DFT results

HISS predicts that the (100) facet of In8Al (space group #139) (20.3 Å thick) (remark: doubtful: it includes the strain energy of another functional's geometry) has a surface energy γ of 0.46 J m⁻². PET-OMAD-S (machine-learned potential) gives an Y(Nb) center in A15 Nb3Ge (1 out of 24) a substitution energy of 1.01 eV.